Simulation summary

Crystal	Space group	Method	Remark	Result
MgAg$_2$SiS$_4$	I$\bar{4}$2m	vdW-DF2	-	volume 24.1 Å³ per atom
HfRuIrAl	F$\bar{4}$3m	DFT-LDA	-	volume 14.7 Å³ per atom
Ta$_3$CuAl$_2$	Pm	DFT (PBEsol)	without LO-TO splitting	highest zone-center phonon 355 cm⁻¹
ordered Hf$_2$Ga$_{0.5}$Al$_{0.5}$N	P$\bar{6}$m2	OFR2	-	volume 15.3 Å³ per atom
Sr2YAgF8	I4/mmm	PET-MAD-S 1.6+D3(BJ) (machine-learned potential)	-	volume 15.0 Å³ per atom
Na3H2At	I4/mmm	PET-MAD-S 1.6+D3(BJ) (machine-learned potential)	without LO-TO splitting	highest zone-center phonon 795 cm⁻¹
Nb$_3$HfCN$_3$	P4mm	MACE-MPA-0 (machine-learned potential)	-	lowest optical phonon at the zone centre (negative if imaginary) 61.99 cm⁻¹
Ba2HgAsSb	P21/m	HSE03	doubtful	electron effective mass 0.46 electron masses
Na$_2$LiTaSSe$_3$	Cm	r2SCAN meta-GGA	-	formation energy -1.20 eV per atom
NaLi$_3$TiS$_4$	P$\bar{4}$3m	DFT (PBEsol)	-	formation energy -1.33 eV per atom
LiRh6Si4	P-6m2	DFT (PBEsol)	-	lowest optical phonon at the zone centre (negative if imaginary) 118.5 cm⁻¹; resistivity from phonons at 300 K (in the basal plane) 41.52 μΩ cm; resistivity from phonons at 300 K (along c) 21.47 μΩ cm; electron-phonon coupling constant λ 0.276; electrons' mean free path at 300 K 8.845 nm
AgCu$_2$SbO$_4$	I$\bar{4}$2m	HSE06 hybrid DFT	-	calculated band gap 0.15 eV